Calculated properties

Compound; Case; Method; Remark; Result
MgZnO2 (Pmc21) with Nb on 6.25% of the Zn sites (1.3×10²¹ cm⁻³); ordered alloy, periodic array of neutral dopants, at the undoped r2SCAN lattice, no spin-orbit coupling; HSE06 on r²SCAN geometries; not checked against measurements; Fermi energy measured from the bottom of the conduction band 1.089 eV
MgZnO2 (Pmc21) with Mo on 3.12% of the Mg sites (6.6×10²⁰ cm⁻³); ordered alloy, periodic array of neutral dopants, at the undoped r2SCAN lattice, site symmetry 1, no spin-orbit coupling; r2SCAN; "not checked against measurements; another form is close in energy, and other methods may prefer it"; Fermi energy measured from the bottom of the conduction band 0.803 eV
ZnO:Bi (P6_3mc, N_Bi = 5.9×10²⁰ cm⁻³, substitutional on 1.39% of the Zn sublattice); neutral dopants in a periodic supercell, undoped r2SCAN lattice parameters, without SOC; TASK on r²SCAN geometries; not checked against measurements; Fermi energy measured from the bottom of the conduction band 0.694 eV
2H-CdSe (P6₃mc) with I substituting for 2.78% of the Se, 4.9×10²⁰ cm⁻³; periodically repeated neutral impurity, at the pure host's r2SCAN+rVV10 lattice constants, SOC not included; HSE06 on r²SCAN geometries; not checked against measurements; Fermi energy measured from the bottom of the conduction band 1.112 eV
InGaZnO₄ (R3m) doped with hydrogen to 4.9×10²⁰ atoms/cm³ (1% of the oxygen sites); Ga and Zn in separate layers, periodic neutral dopants, site beside 1 Ga and 3 Zn, undoped r2SCAN lattice, no SOC; r2SCAN; not checked against measurements; "εF − εc for rigid undoped-host bands at matched electron concentration 0.788 eV; g(EF) of the undoped host in the rigid-band model at equal electron concentration 1.1e+21 per eV per cm³"
yttrium-doped cubic SrTiO₃ (space group Pm-3m), 6.25% Sr-site substitution, 1.0×10²¹ cm⁻³; neutral dopants in a periodic supercell, undoped r2SCAN lattice parameters, without SOC; TASK on r²SCAN geometries; "not checked against measurements; forms that distort the whole host were lower"; EF − E_CBM of the pure host at equal electron concentration with a homogeneous compensating background charge 0.140 eV
GaSb (space group F-43m) doped with 2.7×10²⁰ cm⁻³ S occupying 1.56% of the Sb sublattice; periodically repeated neutral impurity, at the pure host's r2SCAN+rVV10 lattice constants, SOC not included; LAK on r²SCAN geometries; "not checked against measurements; the sampled k-points may miss some valleys"; EF − E_CBM of the pure host at equal electron concentration with a homogeneous compensating background charge 0.348 eV
heavily doped InGaZnO₄ (R3m) in which 1.4×10²¹ cerium atoms per cm³ replace 11.1% of the zinc atoms; host crystal with unmixed Ga and Zn layers at its undoped r2SCAN lattice constants, regularly spaced neutral dopants, without spin-orbit effects; TASK on r²SCAN geometries; not checked against measurements; EF − E_CBM of the pure host at equal electron concentration with a homogeneous compensating background charge 1.261 eV
antimony-doped cubic SrTiO₃ (space group Pm-3m), 12.5% Ti-site substitution, 2.1×10²¹ cm⁻³; neutral dopants in a periodic supercell, undoped r2SCAN lattice parameters, without SOC; r2SCAN; "not checked against measurements; forms that distort the whole host were lower"; "εF − εc for rigid undoped-host bands at matched electron concentration 0.220 eV; g(EF) of the undoped host in the rigid-band model at equal electron concentration 1.6e+22 per eV per cm³"
CdTe (space group F-43m) doped with 9.0×10²⁰ cm⁻³ Cl occupying 6.25% of the Te sublattice; periodically repeated neutral impurity, at the pure host's r2SCAN+rVV10 lattice constants, SOC not included; HSE06 on r²SCAN geometries; not checked against measurements; "εF − εc for rigid undoped-host bands at matched electron concentration 1.191 eV; g(EF) of the undoped host in the rigid-band model at equal electron concentration 4.8e+21 per eV per cm³"
GaSb:Te (F-43m, [Te] = 1.1×10²¹ cm⁻³, 6.25% of the Sb sublattice); periodically repeated neutral impurity, at the pure host's r2SCAN+rVV10 lattice constants, SOC not included; HSE06 on r²SCAN geometries; not checked against measurements; "εF − εc for rigid undoped-host bands at matched electron concentration 0.633 eV; g(EF) of the undoped host in the rigid-band model at equal electron concentration 6.3e+21 per eV per cm³"
In2O3 (Ia-3) with Re on 3.12% of the In sites (9.5×10²⁰ cm⁻³); periodic array of neutral dopants, site beside 6 O, at the undoped r2SCAN lattice, site symmetry -3, no spin-orbit coupling; HSE06 on r²SCAN geometries; not checked against measurements; Fermi energy measured from the bottom of the conduction band 1.192 eV
MgZnO₂:In (space group Pmc2₁) with In substituting 6.25% of Zn, [In_Zn] = 1.3×10²¹ cm⁻³; periodically doped ordered alloy, neutral impurities, r2SCAN cell parameters from before doping, excluding SOC; TASK on r²SCAN geometries; not checked against measurements; Fermi energy measured from the bottom of the conduction band 0.873 eV
Mo-doped MgZnO₂ (Pmc2₁) with 3.12% of the Zn sites replaced by Mo (6.6×10²⁰ cm⁻³); ordered alloy, periodic array of neutral dopants, at the undoped r2SCAN lattice, site symmetry 1, no spin-orbit coupling; r2SCAN; "not checked against measurements; another form is close in energy, and other methods may prefer it"; EF − E_CBM of the pure host at equal electron concentration with a homogeneous compensating background charge 0.754 eV
MgZnO2 (Pmc21) with Ce on 3.12% of the Mg sites (6.6×10²⁰ cm⁻³); ordered alloy, periodic array of neutral dopants, at the undoped r2SCAN lattice, no spin-orbit coupling; LAK on r²SCAN geometries; not checked against measurements; EF − E_CBM of the pure host at equal electron concentration with a homogeneous compensating background charge 0.741 eV
InN:Se (P6_3mc, N_Se = 4.5×10²⁰ cm⁻³, substitutional on 1.39% of the N sublattice); neutral dopants in a periodic supercell, undoped r2SCAN lattice parameters, without SOC; r2SCAN; not checked against measurements; EF − E_CBM of the pure host at equal electron concentration with a homogeneous compensating background charge 1.255 eV